Simulation summary

HISS run on Si on C's site near the interface of SiO2 on 4H-SiC(1-100), 0.7 Å into the 4H-SiC from interface 1, at a site bonded to 4 Si (remark: one site in one model; shallow levels aren't counted; includes a wider rearrangement of the stack; a charge may be bound only by the small cell) finished: thermodynamically stable charge state with EF at the 4H-SiC valence band maximum = 2 e, most stable charge state when EF lies at the CBM of 4H-SiC = 0.00 e